Computed values

DFT (LDA) predicts that w-Zn$_{0.67}$Mg$_{0.33}$O with 8.33% S on the anion sublattice (stress-free, one quasi-random Zn32Mg16O44S4 cell, single domain) (remark: not checked against measurements) has a second-order elastic constant C11 of 201 GPa, a second-order elastic constant C12 of 118 GPa, a second-order elastic constant C13 of 105 GPa, a second-order elastic constant C33 of 200 GPa and a second-order elastic constant C44 of 40 GPa. DFT-PBEsol gives wz-GaN:Zn,Ge with 25% Zn and 25% Ge as percentages of all cation sites (stress-free, one quasi-random Ga24Zn12Ge12N48 cell, single domain) (remark: not checked against measurements) a second-order elastic constant C11 of 315 GPa, a second-order elastic constant C12 of 122 GPa, a second-order elastic constant C13 of 92 GPa, a second-order elastic constant C33 of 357 GPa and a second-order elastic constant C44 of 83 GPa. DFT-PBEsol predicts that the polar orthorhombic Pca21 phase of ZrO$_{2}$ with sulfur on 1.56% of the anion sites (stress-free, Zr32O63S cell, single domain, axis 1 the long one and 3 along the polarization as counted from fluorite) (remark: not checked against measurements) has a second-order elastic constant C11 of 360 GPa, a second-order elastic constant C22 of 360 GPa, a second-order elastic constant C33 of 345 GPa, a second-order elastic constant C23 of 122 GPa, a second-order elastic constant C13 of 108 GPa and a second-order elastic constant C12 of 147 GPa. DFT (r2SCAN) gives wz-GaN:Sr,Ge with 4.17% Sr and 4.17% Ge as percentages of all cation sites (stress-free, one quasi-random Ga44Sr2Ge2N48 cell, single domain) (remark: not checked against measurements) a second-order elastic constant C11 of 330 GPa, a second-order elastic constant C12 of 126 GPa, a second-order elastic constant C13 of 98 GPa, a second-order elastic constant C33 of 362 GPa and a second-order elastic constant C44 of 89 GPa. r2SCAN+rVV10 gives ZrO$_{2}$:Tb (Pca2₁, 18.8% cation-site substitution, 4.69% of O sites vacant for charge balance) (stress-free, one quasi-random Zr26Tb6O61 cell, single domain, axis 1 the long one and 3 along the polarization as counted from fluorite) (remark: not checked against measurements; the polar phase is strongly distorted; a more distorted form of the stress-free polar phase is lower) a second-order elastic constant C11 of 308 GPa, a second-order elastic constant C22 of 374 GPa, a second-order elastic constant C33 of 368 GPa, a second-order elastic constant C23 of 132 GPa, a second-order elastic constant C13 of 101 GPa and a second-order elastic constant C12 of 130 GPa. DFT (LDA) predicts that polar o-ZrO$_{2}$ with 6.25% of the cations replaced by Sn ((111) film at 0% biaxial strain, one quasi-random Zr30Sn2O64 cell, single domain, axis 1 the long one and 3 along the polarization as counted from fluorite) (remark: not checked against measurements) has a second-order elastic constant C11 of 381 GPa, a second-order elastic constant C22 of 387 GPa, a second-order elastic constant C33 of 367 GPa, a second-order elastic constant C23 of 128 GPa, a second-order elastic constant C13 of 116 GPa and a second-order elastic constant C12 of 156 GPa. hybrid DFT (HSE06) predicts that polar orthorhombic (Pca21) HfO2 with Ba on 3.12% of the cation sites and Mo on 3.12% of the cation sites (stress-free, one quasi-random Hf30BaMoO64 cell, single domain, axis 1 the long one and 3 along the polarization as counted from fluorite) (remark: not checked against measurements) has a second-order elastic constant C11 of 152 GPa, a second-order elastic constant C22 of 353 GPa, a second-order elastic constant C33 of 344 GPa, a second-order elastic constant C23 of 100 GPa, a second-order elastic constant C13 of 15 GPa and a second-order elastic constant C12 of 52 GPa. DFT (r2SCAN) gives Hf$_{0.75}$Zr$_{0.25}$O$_{2}$:Gd (Pca2₁, 12.5% cation-site substitution, 3.12% of O sites vacant for charge balance) (stress-free, one quasi-random Hf21Zr7Gd4O62 cell, single domain, axis 1 the long one and 3 along the polarization as counted from fluorite) (remark: not checked against measurements) a second-order elastic constant C11 of 326 GPa, a second-order elastic constant C22 of 373 GPa, a second-order elastic constant C33 of 378 GPa, a second-order elastic constant C23 of 130 GPa, a second-order elastic constant C13 of 109 GPa and a second-order elastic constant C12 of 138 GPa. DFT-PBEsol gives wz-GaN:Ca,Sn with 4.17% Ca and 4.17% Sn as percentages of all cation sites (stress-free, one quasi-random Ga44Ca2Sn2N48 cell, single domain) (remark: not checked against measurements) a second-order elastic constant C11 of 316 GPa, a second-order elastic constant C12 of 124 GPa, a second-order elastic constant C13 of 96 GPa, a second-order elastic constant C33 of 340 GPa and a second-order elastic constant C44 of 83 GPa. DFT (LDA) gives Hf$_{0.5}$Zr$_{0.5}$O$_{2}$:Mg (Pca2₁, 6.25% cation-site substitution, 3.12% of O sites vacant for charge balance) ((111) film at -2% biaxial strain, one quasi-random Hf15Zr15Mg2O62 cell, single domain, axis 1 the long one and 3 along the polarization as counted from fluorite) (remark: not checked against measurements) a second-order elastic constant C11 of 397 GPa, a second-order elastic constant C22 of 409 GPa, a second-order elastic constant C33 of 405 GPa, a second-order elastic constant C23 of 150 GPa, a second-order elastic constant C13 of 142 GPa and a second-order elastic constant C12 of 176 GPa. hybrid DFT (HSE06) gives ZrO$_{2}$:Pr (Pca2₁, 12.5% cation-site substitution, 3.12% of O sites vacant for charge balance) (stress-free, one quasi-random Zr28Pr4O62 cell, single domain, axis 1 the long one and 3 along the polarization as counted from fluorite) (remark: not checked against measurements; the polar phase is strongly distorted) a second-order elastic constant C11 of 279 GPa, a second-order elastic constant C22 of 386 GPa, a second-order elastic constant C33 of 370 GPa, a second-order elastic constant C23 of 128 GPa, a second-order elastic constant C13 of 80 GPa and a second-order elastic constant C12 of 108 GPa. r2SCAN+rVV10 gives Cd-substituted wurtzite ZnO (8.33% cation-site substitution) ((0001) film at +1% biaxial strain, one quasi-random Zn44Cd4O48 cell, single domain) (remark: not checked against measurements) a second-order elastic constant C11 of 201 GPa, a second-order elastic constant C12 of 127 GPa, a second-order elastic constant C13 of 113 GPa, a second-order elastic constant C33 of 189 GPa and a second-order elastic constant C44 of 36 GPa.